DFT results

Ra3P6O6N8 (P-3) by r2SCAN + SOC → spin-orbit-induced spin splitting in the valence band 0.00 meV, valence-band linear Rashba/Dresselhaus spin-splitting coefficient 0.00 eV Å, conduction-band spin splitting 0.00 meV, conduction-band spin-splitting constant α 0.00 eV Å